First-principles data

formula, symmetry, case, method, remark, result
single Cr adatom on suspended monolayer 1H (trigonal prismatic) MoS2 with one Mo site occupied by Re, -, where the adatom comes to rest, r²SCAN+rVV10, this method missed its lab check, magnitude of z relative to the sheet midplane 3.03 Å
"monoclinic HfO2, space group P21/c, doped with strontium (3.12% of cation sites) and containing 1.56% compensating oxygen vacancies", -, "cell and ions relaxed to zero stress, single Hf31SrO63 SQS cell", r²SCAN+rVV10, not checked against measurements, average high-frequency dielectric constant ε∞ 4.53
reaction Rh(chd)* → Rh* + chd* on Rh(111), -, "chd: 1,3-cyclohexadiene", optB88-vdW//rev-vdW-DF2, this method puts whole depositions too far uphill, "surface reaction energy ΔE, each adsorbate in its own cell 0.18 eV"
gas-phase dissociative ionization e⁻ + Co(C2Me2)(CO)(NO) → Co(C2Me2)(NO) + CO⁺ + 2 e⁻, -, C2Me2: 2-butyne, ωB97M-V//ωB97X-D3(BJ), not checked against measurements; spin-contaminated, minimum energy thermochemically required for the reaction at 0 K 15.29 eV
niobium sulfide (NbS), P-6m2, -, r²SCAN+SOC + Boltzmann transport, the same calculation in r2SCAN missed its lab check, "electrical resistivity due to phonon scattering at 373 K, current along a 30.6 micro-ohm cm; ρc(373 K), phonon-limited 17.0 micro-ohm cm; direction-averaged phonon-limited resistivity at 373 K 24.2 micro-ohm cm"
intermetallic CuAl, C2/m, "0.2 at.% excess Al, monoclinic angle β = 125°", PBEsol + dilute-defect thermodynamics, the same calculation in r2SCAN missed its lab check on diffusion in compounds; a lower path may exist, "Arrhenius activation energy of Da for the Al antisite-vacancy pair at 300 °C, including defect formation and migration 1.37 eV; Arrhenius activation energy of Da for the Cu antisite-vacancy pair at 300 °C, including defect formation and migration 3.78 eV"
Sn(NMe2)4 adsorbed on α-cristobalite SiO2(101) with 4.9 single silanols per nm², -, "non-dissociative adsorption, θ = 0.61 nm⁻²", HSE06-D3//r²SCAN+rVV10, the same calculation in r2SCAN+rVV10 missed its lab check, Ead (negative values indicate attraction to the surface) -1.37 eV
polar orthorhombic HfO2, Pca21, "C_O, charge +3, spin 1/2, on the O site with 4 Hf at a mean 2.18 Å, about C1 symmetry, nucleus: C with 2 O at 1.39 Å and 3 Hf at 2.25 to 2.74 Å, part of the defect and with the most spin", PBEsol on HSE06 geometries, the electron may be partly the host's own, carbon-13 contact hyperfine coupling 57.3 MHz; dipolar ¹³C hyperfine coupling constant T (A∥ = a_iso + 2T) 57.5 MHz; net spin within the atom's Voronoi cell 0.523 electrons
amorphous TiO2 with 4.1×10¹⁴ OH/cm², -, "reaction [C5H5N]H* + Ru(EtCp)2 → [C5H5N]Ru(EtCp)* + EtCpH (Ru(EtCp)2 = bis(ethylcyclopentadienyl)ruthenium) at a full inhibitor layer of pyridine (bound by pyridine + H* → C5H6N*; 1.4 per nm²), at a gas pressure of 10 Pa, in a 1.46 nm² simulation cell", transition-state theory on r²SCAN+rVV10, not checked against measurements; one patch of a glass that a learned potential made; the reference layer relaxed to a lower form; with estimated vibrations, "lg(r_net / s⁻¹) per site, competing pathways excluded, T = 150 °C -21.4; lg(r_net / s⁻¹) per site, competing pathways excluded, T = 250 °C -17.7; lg(r_net / s⁻¹) per site, competing pathways excluded, T = 350 °C -15.1"
charge-compensated wurtzite Ga0.75Sc0.25N with 2.08% of the cation sites and 2.08% of the N sites vacant, -, "σ = 0, Ga35Sc12N47 SQS (one configuration), homogeneous P reversal, wurtzite → h-BN-like → inverted wurtzite", r²SCAN+rVV10, -, saddle-point volume per cation site 23.14 Å³; axial ratio c/a of the saddle-point configuration 1.342; calculated VBM–CBM gap (at the transition state) 1.06 eV
(O2)_i in low-density a-InGaZnO4 (ρ = 4.75 g cm⁻³), -, "site next to a void, relaxing at q = 0 to triplet O2 with no O–metal bonds, Fermi level at the CBM, referenced to gas-phase O2", DFT-r2SCAN, "a learned potential made the glass; not checked against measurements, and a related check on crystals missed; without dispersion; one site in one model", formation energy in charge state 0 -0.16 eV
"NH3 adsorbed on Ge(110), with one H on each top Ge atom", -, "coverage 0.74 per nm², intact", RPBE-D3//r²SCAN+rVV10, not checked against measurements, Ead (negative values indicate attraction to the surface) -0.16 eV
4H-SiC, -, "(Al_Si–O_i) defect complex, 4H polytype, charge 0, spin 1/2, on the quasi-cubic site of Si, about Cs symmetry, nucleus: Al with 1 O at 1.86 Å and 4 C at 1.93 to 2.36 Å, part of the defect, 2.36 Å from the atom with the most spin", DFT-HSE06, -, ²⁷Al quadrupolar coupling constant 20.6 MHz; asymmetry parameter of the electric-field-gradient (EFG) tensor 0.21; net spin within the atom's Voronoi cell 0.015 electrons; site-projected net spin of s character (PAW sphere) -0.001 electrons; integrated p spin density inside the atomic PAW sphere -0.004 electrons; d-projected spin magnetization within the atom's PAW sphere 0.010 electrons
"H2O adsorbed on θ-TaN(0001), with a full layer of NH in the places of the next N", -, "coverage 1.12 per nm², intact", r²SCAN+rVV10, an idealized termination, shortest H···N hydrogen-bond distance (adsorbate O-H donor) 2.33 Å; largest change in O-H bond length on adsorption 0.010 Å
H loss from AlH(N(CH3)2)* to form Al(N(CH3)2)* + H* on NiAl(110) (Al/Ni-terminated), -, -, harmonic transition-state theory on r²SCAN+rVV10//rev-vdW-DF2, the same calculation in rev-vdW-DF2 missed its lab check on barriers, "decadic logarithm of the forward rate coefficient in s⁻¹ at 200 °C 12.3; decadic logarithm of the forward rate coefficient in s⁻¹ at 300 °C 12.7; decadic logarithm of the forward rate coefficient in s⁻¹ at 400 °C 12.9; common logarithm of the rate constant of the back reaction in s⁻¹ per site, at 300 °C and unit coverages 10.9"
β-Si3N4(0001) surface terminated with 6.0 NH2 and 6.0 NH per nm², -, "gain peak (mostly the N-H stretch of NH bonded to two Si) in the infrared difference spectrum (after less before, reacting groups only, field normal to the surface, 20 cm-1 line width) of the step N-H* + MoCl5 → N-MoCl4* + HCl, in-plane cell area of 1.5 nm²", r²SCAN+rVV10, such values missed their lab check in r2SCAN+rVV10; the product may have lower forms, harm. freq. 3472 cm^-1